Formula  Symmetry  Theory  Average volume per atom [Å³ per atom]
Hg2Cr2C  #164  r2SCAN meta-GGA  15.1